Simulation summary

Formula & Space group & Case & Method & Result \\
\hline
BaClF$_5$ & P2$_1$/m, #11 & (0 0 1) face & r²SCAN & ionization energy 8.8 eV \\
columbite-type NiV2O6 & Pbcn & - & r2SCAN+U & density 4.81 g/cm³; energy above competing phases 7 meV/atom \\
Sc$_4$O & Cmce, #64 & - & r²SCAN & volume 19 Å³ per atom \\
Na$_4$Li$_2$ZrTi$_3$Te$_9$ & P3m1, #156 & - & r²SCAN & bulk modulus 31 GPa \\